Calculated properties

At the DFT (r2SCAN) level, Co2NiInN [No. 123] shows an electrons per atom (filled shells, Co 3d) of 7.8, a band centre from the Fermi level (filled shells, Co 3d) of -2.13 eV, an electrons per atom (filled shells, Ni 3d) of 8.8, a band centre from the Fermi level (filled shells, Ni 3d) of -2.22 eV, an electrons per atom (filled shells, In 5s) of 1.2 and a band centre from the Fermi level (filled shells, In 5s) of -7.33 eV.
At the DFT (r2SCAN) level, Ni8RhTe8 [No. 225] shows an electrons per atom (filled shells, Te 5p) of 4.3 and a band centre from the Fermi level (filled shells, Te 5p) of -4.35 eV.
According to DFT (r2SCAN), tetragonal tin difluoride has an electrons per atom (filled shells, Sn 5s) of 1.7, a band centre from the valence band top (filled shells, Sn 5s) of -3.29 eV, an electrons per atom (filled shells, Sn 5p) of 0.9, a band centre from the valence band top (filled shells, Sn 5p) of -3.42 eV, an electrons per atom (filled shells, F 2p) of 5.6 and a band centre from the valence band top (filled shells, F 2p) of -4.21 eV.
According to DFT (r2SCAN), YMgPt2Ga2 [No. 164] has an electrons per atom (filled shells, Y 4d) of 2.0, a band centre from the Fermi level (filled shells, Y 4d) of -2.77 eV, an electrons per atom (filled shells, Pt 5d) of 9.1, a band centre from the Fermi level (filled shells, Pt 5d) of -3.63 eV, an electrons per atom (filled shells, Ga 4s) of 1.3 and a band centre from the Fermi level (filled shells, Ga 4s) of -6.99 eV.
According to DFT (r2SCAN), In14Sn5S26 [No. 8] has an electrons per atom (filled shells, S 3p) of 4.6 and a band centre from the valence band top (filled shells, S 3p) of -2.83 eV.
At the r2SCAN+rVV10 level, C3H6F3O3SSe2 [P-1] shows an electrons per atom (filled shells, C 2p) of 2.7, a band centre from the valence band top (filled shells, C 2p) of -5.14 eV, an electrons per atom (filled shells, H 1s) of 0.7, a band centre from the valence band top (filled shells, H 1s) of -5.80 eV, an electrons per atom (filled shells, O 2p) of 4.8 and a band centre from the valence band top (filled shells, O 2p) of -3.14 eV.
According to DFT (r2SCAN), Fe2RhPt4Cu [No. 99] has an electrons per atom (filled shells, Cu 3d) of 9.7 and a band centre from the Fermi level (filled shells, Cu 3d) of -2.44 eV.
At the DFT (r2SCAN) level, Hf3NbFe4 [No. 123] shows an electrons per atom (filled shells, Hf 5d) of 3.2, a band centre from the Fermi level (filled shells, Hf 5d) of -2.39 eV, an electrons per atom (filled shells, Nb 4d) of 4.3, a band centre from the Fermi level (filled shells, Nb 4d) of -2.63 eV, an electrons per atom (filled shells, Fe 3d) of 6.9 and a band centre from the Fermi level (filled shells, Fe 3d) of -1.78 eV.
According to DFT (r2SCAN), Ti8Se3 [No. 12] has an electrons per atom (filled shells, Ti 3d) of 3.0, a band centre from the Fermi level (filled shells, Ti 3d) of -1.46 eV, an electrons per atom (filled shells, Se 4p) of 4.5 and a band centre from the Fermi level (filled shells, Se 4p) of -5.70 eV.
At the DFT (r2SCAN) level, La2MgCu3Zn4 [No. 115] shows an electrons per atom (filled shells, La 5d) of 2.7, a band centre from the Fermi level (filled shells, La 5d) of -2.06 eV, an electrons per atom (filled shells, La 4f) of 0.2, a band centre from the Fermi level (filled shells, La 4f) of -1.47 eV, an electrons per atom (filled shells, Cu 3d) of 9.8 and a band centre from the Fermi level (filled shells, Cu 3d) of -3.12 eV.
According to DFT (r2SCAN), La2ZrFe9 [No. 166] has an electrons per atom (filled shells, Fe 3d) of 6.7 and a band centre from the Fermi level (filled shells, Fe 3d) of -2.56 eV.
According to DFT (r2SCAN), Gd5In3 [No. 140] has an electrons per atom (filled shells, Gd 5d) of 2.0, a band centre from the Fermi level (filled shells, Gd 5d) of -1.31 eV, an electrons per atom (filled shells, Gd 4f) of 7.0, a band centre from the Fermi level (filled shells, Gd 4f) of -5.55 eV, an electrons per atom (filled shells, In 5s) of 1.2 and a band centre from the Fermi level (filled shells, In 5s) of -5.34 eV.
According to DFT (r2SCAN), tetragonal barium yttrium tantalate has an electrons per atom (filled shells, O 2p) of 5.1 and a band centre from the valence band top (filled shells, O 2p) of -1.63 eV.
At the DFT (r2SCAN) level, Ag2Ga [No. 63] shows an electrons per atom (filled shells, Ag 4d) of 9.8, a band centre from the Fermi level (filled shells, Ag 4d) of -5.13 eV, an electrons per atom (filled shells, Ga 4s) of 1.4, a band centre from the Fermi level (filled shells, Ga 4s) of -6.20 eV, an electrons per atom (filled shells, Ga 4p) of 2.5 and a band centre from the Fermi level (filled shells, Ga 4p) of -3.55 eV.
According to DFT (r2SCAN), Sc3RuIn [No. 69] has an electrons per atom (filled shells, In 5p) of 2.7 and a band centre from the Fermi level (filled shells, In 5p) of -2.37 eV.
At the r2SCAN+rVV10 level, GeAs2Te4 [No. 62] shows an electrons per atom (filled shells, As 4p) of 3.0, a band centre from the valence band top (filled shells, As 4p) of -4.02 eV, an electrons per atom (filled shells, Te 5s) of 1.9, a band centre from the valence band top (filled shells, Te 5s) of -11.05 eV, an electrons per atom (filled shells, Te 5p) of 4.1 and a band centre from the valence band top (filled shells, Te 5p) of -2.69 eV.
According to DFT (r2SCAN), MgGeTeO6 [No. 163] has an electrons per atom (filled shells, Ge 4s) of 0.6, a band centre from the valence band top (filled shells, Ge 4s) of -7.37 eV, an electrons per atom (filled shells, Ge 4p) of 0.9, a band centre from the valence band top (filled shells, Ge 4p) of -4.39 eV, an electrons per atom (filled shells, Te 5s) of 0.7 and a band centre from the valence band top (filled shells, Te 5s) of -9.42 eV.
At the DFT (r2SCAN) level, NpHO [No. 166] shows an electrons per atom (filled shells, H 1s) of 1.1 and a band centre from the valence band top (filled shells, H 1s) of -4.07 eV.
At the DFT (r2SCAN) level, CuCoS4 [P21/c] shows an electrons per atom (filled shells, Cu 3d) of 9.6, a band centre from the Fermi level (filled shells, Cu 3d) of -2.69 eV, an electrons per atom (filled shells, Co 3d) of 7.7, a band centre from the Fermi level (filled shells, Co 3d) of -2.21 eV, an electrons per atom (filled shells, S 3p) of 4.4 and a band centre from the Fermi level (filled shells, S 3p) of -4.91 eV.
According to DFT (r2SCAN), PdAu2Bi [F-43m] has an electrons per atom (filled shells, Bi 6p) of 3.2 and a band centre from the Fermi level (filled shells, Bi 6p) of -4.33 eV.
At the DFT (r2SCAN) level, SrPdWO6 [P312] shows an electrons per atom (filled shells, Pd 4d) of 7.8, a band centre from the valence band top (filled shells, Pd 4d) of -3.61 eV, an electrons per atom (filled shells, W 5d) of 3.0, a band centre from the valence band top (filled shells, W 5d) of -4.64 eV, an electrons per atom (filled shells, O 2p) of 4.9 and a band centre from the valence band top (filled shells, O 2p) of -2.83 eV.
According to DFT (r2SCAN), titanium pyroarsenate [No. 14] has an electrons per atom (filled shells, Ti 3d) of 1.9, a band centre from the valence band top (filled shells, Ti 3d) of -3.15 eV, an electrons per atom (filled shells, As 4s) of 0.5, a band centre from the valence band top (filled shells, As 4s) of -8.53 eV, an electrons per atom (filled shells, As 4p) of 1.1 and a band centre from the valence band top (filled shells, As 4p) of -4.64 eV.
At the DFT (r2SCAN) level, Ta4MoAs4 [No. 87] shows an electrons per atom (filled shells, As 4p) of 3.5 and a band centre from the Fermi level (filled shells, As 4p) of -3.93 eV.
According to r2SCAN+rVV10, C22H18Cr2HgO10 [No. 2] has an electrons per atom (filled shells, C 2p) of 2.6, a band centre from the valence band top (filled shells, C 2p) of -5.32 eV, an electrons per atom (filled shells, O 2p) of 4.5 and a band centre from the valence band top (filled shells, O 2p) of -5.26 eV.
At the DFT (r2SCAN) level, Sc3ZrRh [No. 12] shows an electrons per atom (filled shells, Sc 3d) of 1.8, a band centre from the Fermi level (filled shells, Sc 3d) of -1.52 eV, an electrons per atom (filled shells, Zr 4d) of 3.3, a band centre from the Fermi level (filled shells, Zr 4d) of -1.02 eV, an electrons per atom (filled shells, Rh 4d) of 8.4 and a band centre from the Fermi level (filled shells, Rh 4d) of -2.90 eV.
At the r2SCAN+U level, AgCoF5 [No. 12] shows an electrons per atom (filled shells, Ag 4d) of 9.3, a band centre from the valence band top (filled shells, Ag 4d) of -2.26 eV, an electrons per atom (filled shells, Co 3d) of 6.6, a band centre from the valence band top (filled shells, Co 3d) of -5.04 eV, an electrons per atom (filled shells, F 2p) of 5.7 and a band centre from the valence band top (filled shells, F 2p) of -3.17 eV.
At the r2SCAN+U level, MnVO4 [No. 8] shows an electrons per atom (filled shells, Mn 3d) of 4.9, a band centre from the valence band top (filled shells, Mn 3d) of -3.92 eV, an electrons per atom (filled shells, V 3d) of 2.8, a band centre from the valence band top (filled shells, V 3d) of -4.58 eV, an electrons per atom (filled shells, O 2p) of 4.9 and a band centre from the valence band top (filled shells, O 2p) of -3.81 eV.
At the DFT (r2SCAN) level, V2CrAl [P4/mmm] shows an electrons per atom (filled shells, V 3d) of 3.9, a band centre from the Fermi level (filled shells, V 3d) of -1.81 eV, an electrons per atom (filled shells, Cr 3d) of 5.2, a band centre from the Fermi level (filled shells, Cr 3d) of -1.91 eV, an electrons per atom (filled shells, Al 3p) of 2.5 and a band centre from the Fermi level (filled shells, Al 3p) of -3.12 eV.
At the r2SCAN+U level, CaMoSbO6 [C2/c] shows an electrons per atom (filled shells, O 2p) of 5.0 and a band centre from the valence band top (filled shells, O 2p) of -3.45 eV.
At the DFT (r2SCAN) level, RaBi6O4(PO4)4 [No. 2] shows an electrons per atom (filled shells, O 2p) of 5.0 and a band centre from the valence band top (filled shells, O 2p) of -2.53 eV.
According to DFT (r2SCAN), TaPd5Cu2 [No. 139] has an electrons per atom (filled shells, Ta 5d) of 3.6, a band centre from the Fermi level (filled shells, Ta 5d) of -3.57 eV, an electrons per atom (filled shells, Pd 4d) of 9.3, a band centre from the Fermi level (filled shells, Pd 4d) of -3.47 eV, an electrons per atom (filled shells, Cu 3d) of 9.8 and a band centre from the Fermi level (filled shells, Cu 3d) of -2.32 eV.
At the r2SCAN+rVV10 level, CsAgCu2Cl4 [No. 23] shows an electrons per atom (filled shells, Cs 5p) of 6.0, a band centre from the valence band top (filled shells, Cs 5p) of -7.77 eV, an electrons per atom (filled shells, Ag 4d) of 9.9, a band centre from the valence band top (filled shells, Ag 4d) of -2.68 eV, an electrons per atom (filled shells, Cu 3d) of 9.7 and a band centre from the valence band top (filled shells, Cu 3d) of -1.19 eV.